DFT results

## MgO, Os(Mg), charge +2, spin 1, about D4h symmetry, nucleus: Os with 6 O at 1.98 to 2.05 Å, part of the defect and with the most spin
r2SCAN on HSE06 geometries results
integrated spin magnetization in the atom's Voronoi volume: 1.422 electrons

## Si(100)-2×1 fully terminated by H–Si–Si–H dimers, reaction Si-H* + Zr(NMe2)4 → Si-NMe2* + ZrH(NMe2)3 (ligand's swap with surface hydrogen), lateral cell size 1.18 nm²
r2SCAN+rVV10 results
change in outward dipole moment per cell from the pre-reaction to the post-reaction surface (any gaseous product removed): 0.19 e Å

## cubic W (Pm-3n), vacancy-assisted Rh migration, replacing tungsten, with a tungsten-site vacancy as its partner
PBEsol on r2SCAN geometries results
remark: not checked against measurements
activation energy for migration in three dimensions: 3.20 eV
energy of the highest solute–vacancy exchange transition state above the lowest-energy solute–vacancy pair: 2.91 eV
E_b(solute–vacancy), with E_b > 0 for attraction: 0.23 eV

## gas-phase reaction HfCp2Cl2 + Si(NH2)4 → Hf(NH2)Cp2Cl + SiCl(NH2)3, second reactant: a molecular model of an amino group; surface modeled: silicon nitride
PW6B95-D3(BJ)//ωB97X-D3(BJ) results
remark: not checked against measurements; part of the path wasn't followed, so the barrier may be higher
activation enthalpy at 298 K relative to the separated reactants on the singlet surface: 79.8 kJ mol⁻¹